Calculated properties

According to HSE06@PBE, InGa2AlO6 (Cm) has a calculated energy band gap of 3.7 eV.